Simulation summary

formula & space group & method & result \\
\hline
orthorhombic Sc$_{5}$TiIn$_{2}$ intermetallic & No. 38 & DFT (r2SCAN) & mean Bader charge on scandium atoms 1.05 e; mean Bader charge on titanium atoms -0.58 e; mean Bader charge on indium atoms -2.34 e \\
YAuO3 & Pbcm & r²SCAN shifted to the HSE06 gap & lowest photon energy with direct absorption coefficient α$_{dir}$ ≥ 1 μm⁻¹ 3.86 eV; calculated absorption onset relative to the band gap 0.09 eV; lowest photon energy with direct absorption coefficient α$_{dir}$ ≥ 10 μm⁻¹ 4.26 eV; direct absorption coefficient at 589 nm 0.00 per μm; photovoltaic efficiency limit of a 0.5 μm film from direct optical transitions 0.2 % \\
tetragonal BaMg$_{2}$ZnIn intermetallic & No. 107 & DFT (r2SCAN) & In 5p PDOS per atom integrated over occupied states 3.6; occupied In 5p band centre relative to E$_{F}$ -1.41 eV \\
trigonal Cs$_{3}$SrGe$_{2}$Cl$_{9}$ & No. 164 & r²SCAN+rVV10 shifted to the HSE06 gap & refractive index extrapolated to infinite wavelength 1.92; optical permittivity ε$_{opt}$ 3.68; optical constant n at 589 nm 2.00; static electronic birefringence 0.011; double refraction for 589 nm light 0.017; Abbe number 13 \\
hexagonal Zr$_{3}$RhPt$_{2}$Zn$_{3}$ intermetallic & No. 189 & DFT (r2SCAN) & reflectance at 450 nm 54 %; reflectance at 550 nm 52 %; reflectance at 633 nm 51 %; reflectance at 650 nm 50 % \\
CsEu2I5 & P21/c & r²SCAN+rVV10 & shear modulus G 10.9 GPa; Young's modulus 27.9 GPa; negative ratio of transverse to axial strain 0.28; crystal density 5.50 g/cc; bulk modulus 20.6 GPa; A^U 0.16 \\
monoclinic strontium calcium manganese bromide (SrCa$_{2}$MnBr$_{8}$) & No. 10 & r²SCAN+U+rVV10 & largest spin magnetic moment in an atom-centered sphere 4.57 Bohr magnetons \\
monoclinic chromium vanadium telluride (CrV$_{2}$Te$_{4}$) & No. 8 & DFT (r2SCAN) & calculated fundamental gap including spin–orbit effects 0.00 eV \\
C20H14BN & P21 & r²SCAN+SOC & magnitude of the valence-band spin splitting 0.00 meV; conduction-band spin splitting 0.00 meV \\
tetragonal ordered Fe$_{2}$CoGe$_{0.5}$Si$_{0.5}$ & No. 115 & DFT (r2SCAN) & volume 11.2 Å3/atom \\
IrF4 & P212121 & DFT (r2SCAN) & absolute difference between majority- and minority-spin VBM energies 0.20 eV; fully spin-polarised energy range at the bottom of the conduction band 1.30 eV \\
orthorhombic Sn$_{3}$SeS$_{2}$ & No. 71 & r²SCAN+rVV10 & volume 25.0 Å3/atom \\